- V2TaO4F2 [#136], (211)-oriented surface: r2SCAN surface energy 1.07 J/m²
- KSbP2S6 [P21], (20-1) surface: r²SCAN+rVV10 surface energy 0.33 J/m²
- Ni2TaHf3 [#227], (331)-oriented surface, spin polarisation off: r2SCAN surface energy 2.33 J/m²
- Sn2Al3LaO8 [#224], (110)-oriented surface: r2SCAN (remark: may be polar) surface energy 1.02 J/m²
- KV4O8 [I4/m], (100) surface: r2SCAN surface energy 0.55 J/m²
- MoB2O6 [#5], (001)-oriented surface: r2SCAN (remark: perhaps lowered by a distortion) surface energy 0.38 J/m²
- sodium hexafluorohafnate(IV) [#164], (10-10)-oriented surface: r2SCAN (remark: perhaps lowered by a distortion) surface energy 0.14 J/m²
- Ga3Al3O8 [P-1], (10-1) surface: r2SCAN surface energy 0.91 J/m²
- Ni4SiB [#125], (111)-oriented surface, spin polarisation off: r2SCAN surface energy 2.12 J/m²
- Ge3AsP [C2/m], (001) surface: r2SCAN surface energy 0.56 J/m²
- Tc4MoSi3 [#12], (21-1)-oriented surface: r2SCAN surface energy 2.39 J/m²
- Fe2Ni3Pt3 [Im-3m], (100) surface: r2SCAN surface energy 2.30 J/m²
- CoLiB4 [#55], (041)-oriented surface: r2SCAN surface energy 1.96 J/m²
- ordered Sn0.8Si0.2Te [#1], (210)-oriented surface: r²SCAN+rVV10 surface energy 0.34 J/m²
- GdAu3O6 [R-3], (13-41) surface: r2SCAN (remark: may be polar) surface energy 1.14 J/m²
- alpha-PbO2-type germanium(IV) oxide [#60], (110)-oriented surface: r2SCAN surface energy 1.44 J/m²